Computed values

Calculations on GeSe₂ in P6₃mc, hexagonal (-1.5% biaxial strain in the (0001) plane) with DFT (LDA) (remark: doubtful: it relaxed to a cell whose proportions differ from the given one's by over 8%) yield an average volume per atom of 20.9 Å³/atom.
With DFT (r2SCAN), we obtain for Sr3CoO6 in C2/m an average volume per atom of 13.8 Å³/atom.
Calculations on Mg₃Pd₆AgAu₂ in C2/m, monoclinic with r2SCAN+D3(BJ) yield an average volume per atom of 15.5 Å³/atom.
With r2SCAN+D3(BJ), we obtain for In₄SSe₅ in C2/m, monoclinic a calculated band gap E_g of 0.00 eV.
With DFT (r2SCAN), we obtain for ZnVN₂ in R-3m, rhombohedral a mean density of states in a window of roughly ±0.2 eV centred on E_F of 0.632 states/eV per atom, an average electron speed at the Fermi level of 2.760 10⁵ m/s, a direction-averaged Drude plasma frequency of 4.143 eV, a bare in-plane plasma frequency ω_p,ab of 4.958 eV, a Drude ħω_p (c-axis component) of 1.522 eV and a (ρλ)_avg over directions of 9.142 10⁻¹⁶ Ω m².
With hybrid DFT (HSE06), we obtain for TiNb6In in Pm-3 (remark: doubtful: it includes the strain energy of another functional's geometry) an E_form of -0.05 eV per atom.
Calculations on HfVI₆ in C2/m, monoclinic (+1.5% biaxial strain in the (0001) plane, other dimensions held) with r2SCAN+D3(BJ) yield a magnetic moment of 0.00 Bohr magnetons per atom.
With HSEsol, we obtain for LiCuInAlTe₄ in I-4, tetragonal (+3% uniaxial strain along [110], other dimensions held) a calculated band gap E_g of 1.90 eV.